Computed values

Q: What does DFT-PBE give for Sc$_4$O$_3$Se$_2$S(100) surface (C2) (film thickness 17.5 Å) (remark: doubtful: the cells may differ in a second way, such as a distortion that only some of them made, so their differences needn't come from the stated change)?
A: The electron affinity (EA) is 3.25 eV.